Computed values

At the r²SCAN level, a neutral O interstitial in L12 CrNi3 (calculated in a cell of 32 atoms) shows an electronic density of states near the Fermi level (within about 0.4 eV) of 1.113 states/eV per atom, an electron spin polarization in an energy window around EF of 53.84 %, a net magnetic moment of the simulation cell (spin only) of 22.55 Bohr magnetons and a maximum spin magnetic moment on a single atom of 2.752 Bohr magnetons.